formula & space group & case & method & remark & energy of formation [eV] \\
\hline
Hg$_{3}$ZnS$_{2}$Se$_{2}$ & Pmm2 & neutral vacant Se site, 32-atom cell, from the pure elements & DFT-LDA & doubtful: it includes the strain energy of another functional's geometry & 1.93 \\
TiPt$_{4}$Pd$_{3}$Si$_{8}$ & Pm & neutral vacant Si site (site 7 of 8), 32-atom cell, from the pure elements & DFT (r2SCAN) & - & 1.12 \\
FrRb$_{2}$Br$_{3}$ & P-3m1 & neutral vacant Br site (next to 3 Fr and 3 Rb), 24-atom cell, from the pure elements & N12 & doubtful & 3.86 \\
silicon diarsenide & - & neutral vacant As site (site 3 of 4) in a sheet, 48-atom cell, As-rich & PBEsol+D3 & doubtful: it includes the strain energy of another functional's geometry & 1.82 \\